Computed values

ordered Si0.5Ge0.375Sn0.125 (P3m1, trigonal), neutral point defect V_Ge (site 2 of 3), 32-atom cell / r2SCAN / DOS within ~0.4 eV of EF: 0.116 states/eV per atom
Co9Ta2Ti (P3m1, trigonal), point defect Ru_Co (site 1 of 5), 11.1% Ru / r2SCAN+rVV10 / DOS within ~0.4 eV of EF: 1.162 states/eV per atom / spin polarization ratio near the Fermi energy: -27.97 % / net spin magnetic moment per cell: 10.61 μ_B / largest atomic spin magnetic moment: 1.891 μ_B
MoTaN2 (10-10) surface (P-3m1, trigonal), 9.9 Å film / PBE / DOS within ~0.2 eV of EF: 0.409 states/eV per atom
VPBr (P63mc, hexagonal), sheet, 3 layers / LDA / DOS within ~0.2 eV of EF: 0.972 states/eV per atom / spin polarization ratio near the Fermi energy: -11.65 % / largest atomic spin magnetic moment: 0.291 μ_B
PbBrI (P3m1, trigonal), sheet, 2 layers / LDA (remark: doubtful) / conduction band minimum below the vacuum level: 4.1 eV
ordered Sn0.5Ge0.5 (P3m1, trigonal), point defect Sb_Ge (site 1 of 3), 1 in 12 / LDA+SOC (remark: doubtful: it includes the strain energy of another functional's geometry) / substitutional energy: 0.3 eV
Ga2AsSb (P3m1), (11-20) surface, 6.3 Å film / PBE / conduction band minimum below the vacuum level: 4.5 eV
NaHS, (100) film, about 11 Å thick (on the ordered crystal's own axes) / LDA+SOC / conduction band minimum below the vacuum level: 2.4 eV